Mg₂BeO₃ (Cmc2₁, no. 36) | r2SCAN | volume: 8.7 Å³ per atom
LaTaON₂ (Pna2₁, no. 33), (010) surface | r2SCAN | ionization energy: 4.95 eV
NaCaBiO₄ (Imma, no. 74), (101) surface | r2SCAN | surface energy: 0.77 J/m²
Sc₃C₄ (C2/m, no. 12) | r2SCAN | volume: 12.1 Å³ per atom
RhVS₃ (Pnma, no. 62) | r2SCAN+rVV10 | density: 5.15 g/cm³ | energy above competing phases: 55 meV/atom | cohesive energy: 4.89 eV/atom
Ca₁₀ZrO₁₂ (P2/m, no. 10) | the learned potential PET-MAD, at its own relaxed structure and not DFT's | volume in a learned potential, at its own relaxed structure: 14.20 Å³ per atom | formation energy in a learned potential, at its own relaxed structures: -3.177 eV per atom | energy above rivals in a learned potential, at its own relaxed structures: 125 meV per atom
GaMoTe₂ (Cmmm, no. 65) | r2SCAN+rVV10 | formation energy: 0.07 eV per atom
HfTi₇MnB₁₈ (R3m, no. 160), double counting: following, bands: r2scan, kelvin: 600 | r2SCAN+DMFT at 600 K | magnetic ions' share of the states at the poorer edge of the gap by DMFT, taken as 0 if there is no gap or a wide band sets it: 0.00 %